First-principles data

gaseous IrS⁺, quintet, cation of: iridium monosulfide by ωB97M-V//ωB97X-D3(BJ) (remark: the triplet is spin-contaminated, so the true gap may differ much) => electronic energy difference (triplet minus quintet) 0.40 eV